## Ag (Fm-3m), substitutional Ti on the Ag site at the 1/2⟨110⟩ edge dislocation, Burgers vector b = 1/2⟨110⟩, ξ = ⟨112⟩, glide on (111), linear defect density of 1 per 9.9 Å
DFT-PBEsol results
nearest-neighbor distance of Ti at the dislocation core: 2.78 Å
Löwdin atomic charge of Ti at the dislocation core: 0.11 e
lowest-energy site to core center distance: 6.3 Å
excess Voronoi volume of its most stable site in the clean dislocation core: -1.3 %